Computed values

According to LAK on r2SCAN geometries, a Ga atom (neighbours O at 1.85, 1.87, 1.88 and 1.89 Å; nearest metal Ga at 2.89 Å; 3.44 Å from the defect) at an O vacancy (charge +1; the missing O was bonded to 3 Ga; nearest metals Ga at 1.8 Å, Ga at 1.9 Å, Ga at 2.5 Å, Zn at 3.1 Å and Ga at 3.4 Å) in amorphous Ga-Zn-O with Ga:Zn = 5:1 (remark: a learned potential made the glass; this form is never the stable one in HSE06) has a spin-up minus spin-down s-electron count in the atomic PAW sphere of 0.005 electrons, a p-electron spin moment of the atom within its PAW sphere of 0.003 electrons and a l = 2 spin population in the atom's PAW augmentation sphere of 0.001 electrons.
According to r2SCAN, an In atom (neighbours O at 2.06, 2.10, 2.11, 2.17 and 2.17 Å; nearest metal Zn at 3.07 Å; 4.1 Å from the defect) at an O vacancy (charge +1; the missing O was bonded to 3 In and 1 Zn; nearest metals In at 2.0 Å, Zn at 2.0 Å, In at 2.4 Å, In at 2.8 Å and Zn at 3.7 Å) in In-Ga-Zn oxide (amorphous, 1:1:2 metal atomic ratio) (remark: a learned potential made the glass; this form is never the stable one in HSE06) has a spin-up minus spin-down s-electron count in the atomic PAW sphere of 0.006 electrons, a p-electron spin moment of the atom within its PAW sphere of 0.002 electrons and a l = 2 spin population in the atom's PAW augmentation sphere of 0.001 electrons.